Simulation summary

With r2SCAN+rVV10, we obtain for AsF (space group P2_1, monoclinic) a V/N of 20.1 A^3/atom.
Calculations on MgSc3GeN5 (space group Pm, monoclinic) with r2SCAN yield a V/N of 11.8 A^3/atom.
Calculations on Lu2MgSnO6 (space group P2_1/c, monoclinic) with PBE0 yield a V/N of 11.7 A^3/atom.
Calculations on Mn3Se2S (space group Cc, monoclinic) with r2SCAN+rVV10 yield a V/N of 23.3 A^3/atom.
Calculations on NaPb3PmO5 (space group P-1, triclinic) with r2SCAN yield a V/N of 21.9 A^3/atom.
With r2SCAN+U, we obtain for Cu3NiO6 (space group P2_1/c, monoclinic) a V/N of 9.4 A^3/atom.
Calculations on GaAlO3 (space group P6_3/mmc, hexagonal) with r2SCAN yield a V/N of 9.5 A^3/atom.
With r2SCAN, we obtain for Sc3VFe5 (space group R-3m, rhombohedral) a V/N of 15.1 A^3/atom.
With r2SCAN, we obtain for Co2TiSi (space group Pnma, orthorhombic) a V/N of 12.2 A^3/atom.
With r2SCAN+U, we obtain for LaNiInRuO6 (space group P-1) a V/N of 11.8 A^3/atom.
With r2SCAN+rVV10, we obtain for NaLiMgS2 (space group P3m1) a V/N of 19.2 A^3/atom.
With r2SCAN+U+rVV10, we obtain for BaFe2O3(OH)2·9H2O (space group P-1, triclinic) a V/N of 8.6 A^3/atom.
Calculations on LuNbO3 (space group P-1, triclinic) with r2SCAN yield a V/N of 12.3 A^3/atom.
With r2SCAN, we obtain for BaFe2GeSe6 (space group P4/mbm, tetragonal) a V/N of 30.0 A^3/atom.
With r2SCAN, we obtain for Fe3Pt8Al (space group C2/m, monoclinic) a V/N of 14.4 A^3/atom.
With r2SCAN, we obtain for CuIrO3 (space group Cmmm, orthorhombic) a V/N of 11.2 A^3/atom.